formula; symmetry; case; method; remark; result
La2AuGa7; #115; point defect Cu_Au, 1 in every 4 substituted; GGA-PBEsol; -; substitution energy 0.6 eV
IrRh2Pt(110) surface; #123; 3.8 Å thick layer; DFT-LDA; -; density of states within about 0.2 eV of the Fermi level 2.015 states/eV per atom
In5Al3As8; #6; neutral point defect Vac_As (site 8 of 8), vs. pure elements, 32 atoms/cell; DFT-LDA; doubtful: it includes the strain energy of another functional's geometry; defect formation energy 3.0 eV
Mg2AgInS4; #8; neutral point defect Ag_i, 32 atoms/cell; GGA-PBEsol; -; "computed widest gap near the Fermi level 0.362 eV; computed gap between filled and empty levels 0.000 eV"
Mg3Sc12Zr; #123; point defect Cd_Sc (site 2 of 5), 1 in every 24 substituted; r²SCAN; -; density of states within about 0.4 eV of the Fermi level 1.479 states/eV per atom
Sn3Si3N8; Imm2; -; rev-vdW-DF2; -; hole mass (harmonic mean over directions) 0.733 m_e
Ru2Al3(101) surface; #139; 12.0 Å thick layer; BLYP; -; density of states within about 0.2 eV of the Fermi level 0.408 states/eV per atom
BaCaAs2(11-20) surface; #187; 11.8 Å thick layer; GAM; -; work function 2.7 eV
Pt2Pd2Sn; -; slab model of the (100) surface, approximately 9 Å in thickness, {100}-oriented in the parent tetragonal frame, copper in place of the outermost palladium; GGA-PBEsol; -; "mean distance to the nearest neighbour 2.638 Å; height between the outermost atoms 8.026 Å; distance from a replaced site to the nearest atom of the rest of the film 2.495 Å"
InSb2S4F; -; point defect Ge_Sb (5-fold site) in a sheet, 1 in every 8 substituted; SevenNet-l3i5 (machine-learned potential); -; substitution energy 0.2 eV
NaLiS2; #119; -; GGA-PBEsol; doubtful; hole mass (harmonic mean over directions) 0.908 m_e
KFeAs(100) surface; #129; 5.8 Å thick layer; GGA-PBEsol; -; work function 2.0 eV
PtGaSi; P4/nmm; -; PET-OMat-S (machine-learned potential); -; bulk modulus 106 GPa
α-WO3; #130; point defect Pt_W, 1 in every 8 substituted; GGA-PBEsol; -; "net spin moment of the cell 2 μB; largest spin moment on one atom 0.495 μB"
Zr2Cu2P3; #2; neutral point defect Vac_Cu (6-fold site), vs. pure elements, 28 atoms/cell; r²SCAN+SOC; doubtful: it includes the strain energy of another functional's geometry; defect formation energy 0.3 eV
In2Se(0001) surface; #164; 11.1 Å thick layer; DFT-LDA; doubtful: it includes the strain energy of another functional's geometry; surface energy 0.5 J/m²